RPBE//r²SCAN+rVV10 gives the reaction O-Ge(OMe)3* + H2O → O-Ge(OH)(OMe)2* + MeOH (co-reactant's ligand exchange; following O-H* + Ge(OMe)4 → O-Ge(OMe)3* + MeOH; the grafted Ge is bonded to one O of the surface) on OH-terminated α-cristobalite SiO2(101) with 4.9 OH nm⁻² as single silanols (simulation cell of area 1.63 nm²) (remark: r2SCAN+rVV10 missed its lab check on barriers; a higher saddle may lie on the way) an activation energy, taken as the largest minimum-to-saddle rise of 1.03 eV, a transition state energy ETS referenced to the non-interacting reactants of 0.64 eV, a reverse energy barrier, maximum climb from a local minimum to a saddle point of 0.95 eV and an overall Ea (max. rise from any state to a later state, incl. desorption) of 1.03 eV.
r²SCAN+rVV10 predicts that the reaction CH3* → CH2* + H* (decomposition of an adsorbed fragment; the group's H moves to a surface Si atom that is bonded to its site, and its C atom bonds to a surface Si atom that is bonded to its site) at neighbouring atoms of two dimers in one row (Si-CH3 and Si-H) on otherwise clean silicon(001) with the 2×1 reconstruction (simulation cell of area 2.36 nm²) (remark: this method missed its lab check on barriers; a state with two lone dangling bonds may have a lower, spin-polarized form) has an activation energy of 1.94 eV and a reverse barrier height of 1.74 eV.